Crystal & Symmetry & System & Functional & Remark & Result \\
\hline
Ag3PO4 & Pmn21 & electrons & r²SCAN with spin–orbit coupling & The undoped crystal's own electrons and holes change the coefficient by 10 μV/K or more up to 10¹⁸ per cm³ at 600 K and up to 10¹⁹ at 900 K, and the second set's often at heavier doping and lower temperature too. Those values hang on the gap, and on giving electrons and holes the same relaxation time. r2SCAN usually makes a gap too narrow. HSE06 gives these bands a gap of 1.85 eV & thermoelectric power (TEP) at 300 K with doping of 1e+18 per cubic centimetre -381 uV/K; thermoelectric power (TEP) at 300 K with doping of 1e+19 per cubic centimetre -193 uV/K; thermoelectric power (TEP) at 300 K with doping of 1e+20 per cubic centimetre -59 uV/K \\
orthorhombic BaYAgSe$_{3}$ & Cmcm, No. 63 & p-type transport & r²SCAN with spin–orbit coupling & - & thermoelectric power (TEP) at 600 K with doping of 1e+18 per cubic centimetre 561 uV/K; thermoelectric power (TEP) at 600 K with doping of 1e+19 per cubic centimetre 366 uV/K; thermoelectric power (TEP) at 600 K with doping of 1e+20 per cubic centimetre 194 uV/K; thermoelectric power (TEP) at 600 K with doping of 1e+21 per cubic centimetre 72 uV/K \\
orthorhombic CdAsP & I2$_{1}$2$_{1}$2$_{1}$, No. 24 & - & DFT (r2SCAN) & signs depend on the cell's orientation & d14 coefficient for second-harmonic generation -4.95 pm/V \\
cubic Ba$_{2}$BiScO$_{6}$ & Fm$\bar{3}$m, No. 225 & CB electrons & r²SCAN with spin–orbit coupling & - & thermoelectric power (TEP) at 900 K with doping of 1e+18 per cubic centimetre -670 uV/K; thermoelectric power (TEP) at 900 K with doping of 1e+19 per cubic centimetre -472 uV/K; thermoelectric power (TEP) at 900 K with doping of 1e+20 per cubic centimetre -278 uV/K; thermoelectric power (TEP) at 900 K with doping of 1e+21 per cubic centimetre -111 uV/K \\